tantalum oxide (TaO) (space group Pm-3m) was studied in r²SCAN, where its formation energy equals -2.16 eV per atom.

CoGaNbO6 (space group P2/c) was studied in r2SCAN+U, where its volume equals 10.6 Å³ per atom.

Within r2SCAN+rVV10, In5BiSb3As (space group R3m) is found to have a bulk modulus of 46 GPa.

Within r²SCAN, CrRu4Ga2Al (space group I4/mmm) is found to have a volume of 13.3 Å³ per atom.

Within r²SCAN, barium nickel oxide (Ba4Ni2O7) (space group C2/m) is found to have a density of 6.30 g/cm³, an energy above competing phases of 17 meV/atom, a cohesive energy of 5.09 eV/atom and a states at Fermi level of 0.12 per eV per atom.

GaMnPo2 (space group P21/m) was studied in r²SCAN, where its density equals 6.62 g/cm³, its energy above competing phases equals 23 meV/atom, its cohesive energy equals 2.88 eV/atom and its states at Fermi level equals 0.04 per eV per atom.

magnesium gallium oxide (Mg2Ga2O5) (space group P-1) was studied in r²SCAN, where its theoretical band gap equals 3.73 eV.

barium rhenium oxide (BaReO3) (space group Pm-3m) was studied in HSE06, where its net magnetic moment equals 0.00 μB per atom.

Within r²SCAN, InGe2 (space group C2/m) is found to have a density of 5.66 g/cm³, a cohesive energy of 3.36 eV/atom and a states at Fermi level of 0.23 per eV per atom.

cobalt scandium zirconium oxide (CoScZrO5) (space group P-1) was studied in r2SCAN+U, where its formation energy equals -3.03 eV per atom.

Within r²SCAN, barium strontium beryllium oxide (Ba2Sr2BeO5) (space group P-1) is found to have a density of 5.48 g/cm³, an energy above competing phases of 47 meV/atom and a cohesive energy of 5.44 eV/atom.

Within r²SCAN, CaPtTl2 (space group Cmcm) is found to have a volume of 24.0 Å³ per atom.